compound & symmetry & case & method & remark & Zr-91 spin-dipolar hyperfine constant A$_{dip}$ (A∥ = A$_{iso}$ + 2A_dip) [MHz] \\
\hline
monoclinic zirconia & No. 14 & Nb$_\text{Zr}$-V$_\text{O}$, charge -1, spin 1, on the O site with 4 Zr at a mean 2.21 Å, about C1 symmetry, nucleus: Zr with 6 O at 2.01 to 2.32 Å, 3.3 Å from the atom with the most spin & PBEsol on HSE06 geometries & hardly checked against measurements for such a metal; the isotropic part lacks core polarization & 1.17 \\